DFT-LDA predicts that a (110)-oriented SrTiO3/LaAlO3 perovskite superlattice (2/2 cation-layer stacking, stress-free) (remark: not checked against measurements) has an energy measured from the phase-separated perovskites 0.5 SrTiO3 + 0.5 LaAlO3 of 26.8 meV per formula unit. DFT (PBEsol) gives La/Al co-doped SrTiO3 perovskite (4 La replacing Sr and 4 Al replacing Ti per 8 f.u.) (one quasi-random structure, cell and atomic positions fully optimized) (remark: not checked against measurements) an energy measured from the phase-separated perovskites 0.5 SrTiO3 + 0.5 LaAlO3 of 50.0 meV per formula unit.